formula	space group	case	method	result	experimental value
B-type lutetium oxide	-	-	r²SCAN	ρ_calc 10.28 g/cm3; E_compound − E_competing phases 43 meV/atom; E_coh per atom 7.25 eV atom⁻¹	Lu2O3 (bcc, Ia-3): density 9.42 g/cm³
Hf3RhO	Cmcm	-	r²SCAN	formation energy -1.51 eV atom⁻¹	-
NbMo3	Fm-3m	-	r²SCAN	net magnetization 0.00 Bohr magnetons per atom	-
V8Rh	R-3	-	r²SCAN	incompressibility 210 GPa	-
CuSnIrS4	Imma	-	r²SCAN+rVV10	shear modulus 51 GPa; modulus of elasticity 130 GPa	-
KBaCoF6	F-43m	-	r²SCAN+U	lowest optical phonon frequency at Γ 87 cm⁻¹	-
Mg2SiO4	Fd-3m	-	Boltzmann equation in r²SCAN	off-diagonal share of κ_lat at 300 K with the r2SCAN meta-GGA 1.95 %; lattice thermal conductivity anisotropy ratio κ_max/κ_min at 300 K (BTE, r2SCAN) 1.00; r2SCAN BTE phonon thermal conductivity κ_ph in the direction of poorest heat conduction at 300 K 33.37 W/m-K; mean relative phonon linewidth at 300 K (r2SCAN) 0.8 %; directionally averaged lattice thermal conductivity κ_L at 300 K from the r2SCAN phonon BTE 33.37 W/m-K	Mg2SiO4 (forsterite, Pnma): thermal conductivity 5.12 W/(m K)
ZnSb2O6	P42/mnm	-	r²SCAN	net magnetization 0.00 Bohr magnetons per atom	-
RbScMo2O8	P-3m1	(10-12) surface	r²SCAN+rVV10	surface energy γ 0.41 J/m^2	-
hcp Zn	P63/mmc	-	r²SCAN+rVV10	incompressibility 88 GPa	bulk modulus 57 GPa (298 K)
Ti3SnO8	P2	-	r²SCAN+rVV10	formation energy -3.01 eV atom⁻¹	-
RbSnP	P63mc	-	PBEsol, with HSE06's band energies	percentage of hole resistivity due to acoustic phonon scattering (rounded to the nearest 5%) 20 %; momentum scattering time of holes 23 fs; μ_p ∥ c (uniaxial crystal) 210 cm² V⁻¹ s⁻¹; μ_p along the axis of maximum hole mobility, from full matrix elements 210 cm² V⁻¹ s⁻¹; thermopower magnitude at a hole density of 10¹⁸ cm⁻³ from the same model 440 uV/K; hole DOS effective mass from the HSE06 band structure 0.84 m₀	-
LiZn2GaS4	I-42m	-	derived from AMSET without the carriers' screening of phonons (r²SCAN's bands fitted to HSE06's, with spin-orbit coupling), and from the phonons' Boltzmann equation (r²SCAN)	p-type zT_max at 600 K with κ_lat extrapolated from 300 K 0.105	-
Ni2Se3	P-31c	-	r²SCAN, with independent particles	thin-film extinction coefficient (k) at λ = 365 nm 2.01; n_film(365 nm) 1.82	-
sodium sulfite (Na2SO3)	P-3	-	strained cells' stresses (r²SCAN)	longitudinal modulus used as AMSET input 78 GPa	-
Er5CuS4	C2/m	-	r²SCAN+rVV10, with independent particles	thin-film extinction coefficient (k) at λ = 365 nm 1.08; n_film(365 nm) 1.78	-